DFT results

We ran rVV10 on a sheet of SnBiSbTe4 (space group R-3m) (2 layers) and found that its E_vac − E_VBM is 5.0 eV.
When the (001) surface plane of B11 ZrAg (13.1-Å-thick slab) is calculated with rev-vdW-DF2 (remark: doubtful: it includes the strain energy of another functional's geometry), the E_surf is 2.5 J/m².
We ran MACE-MPA-0 (machine-learned potential) on the (100) surface plane of VRuN (space group I-4m2, tetragonal) (10.1-Å-thick slab) and found that its E_surf is 1.4 J/m².
When the (101) surface plane of L10 PdPt (space group P4/mmm, tetragonal) (6.7-Å-thick slab) is calculated with GGA-PBE, the work function Φ is 5.5 eV.